* HfSiC$_{2}$(11$\bar{2}$0) surface in R3m, 9.8 Å film: DFT-PBEsol CBM depth below vacuum 3.00 eV
* PtCuAl$_{4}$ in I422: DFT-PBE average volume per atom 15.7 Å³/atom
* ordered Na$_{0.75}$Li$_{0.25}$NbO$_{3}$ in R3: SevenNet-l3i5 (machine-learned potential) bulk modulus 88 GPa
* rhombohedral bismuth selenide, two-dimensional structure, 2 layers: PBE+D3(BJ) cleavage energy E$_{cl}$ 0.41 J/m^2
* cuprite cuprous oxide(111) surface, 10.0 Å film: HSE03 computed smallest valence-to-conduction band gap at the same k-point 1.565 eV [measured: bulk Cu2O (cuprite, Pn-3m): band gap 2.17 eV]
* GeC$_{7}$ in P$\bar{4}$3m, neutral Ge vacancy ($\mathrm{V_{Ge}}$), 64-atom cell: DFT-PBE average outward displacement of the defect's nearest neighbors -0.075 Å, max. displacement of host atoms 0.075 Å
* ordered GaSe$_{0.25}$S$_{0.75}$ in Pm, neutral Ga self-interstitial ($\mathrm{Ga_{i}}$), 32-atom cell: PBE+D4 total spin moment per cell 0.964 μ_B, largest local spin magnetic moment μ$_{spin}$ 0.300 μ_B
* cubic scandium nitride(110) surface, 6.4 Å film: DFT-PBE average nearest-neighbor distance 2.077 Å, distance between the top and bottom atomic planes of the slab 4.530 Å, shortest interatomic distance 2.075 Å
* TaNbC in P3m1: DFT-PBE average DOS within approximately ±0.4 eV of the Fermi level 0.360 states/eV per atom
* silicon(110) surface, 5.8 Å film, hydrogen-capped: SCAN CBM depth below vacuum 3.30 eV
* Hf$_{2}$Pd, (100)-oriented slab, about 8 Å thick, with Hg for the outermost Pd: r2SCAN+D3(BJ) average DOS within approximately ±0.2 eV of the Fermi level 0.974 states/eV per atom
* ZrHf$_{2}$O$_{6}$ in C222: HSE06@PBE computed energy gap 6.06 eV